{"formula": "Y3In3AlGaN8", "sg": "Cm, no. 8", "xc": "r2SCAN+rVV10", "calculated smallest valence-to-conduction band gap at the same k-point [eV]": 1.661}
{"formula": "In6P2AsSb3", "sg": "Pmm2, no. 25", "xc": "PET-OMAD-S (machine-learned potential)", "atomic volume [Å³ per atom]": 30}
{"formula": "Ti2CS2", "sg": "I4/mmm, no. 139", "xc": "optB88-vdW", "remark": "doubtful: it includes the strain energy of another functional's geometry", "enthalpy of formation [eV/atom]": -0.9}
{"formula": "TiMoS4", "sg": "P-6m2, no. 187", "xc": "rev-vdW-DF2", "atomic volume [Å³ per atom]": 18}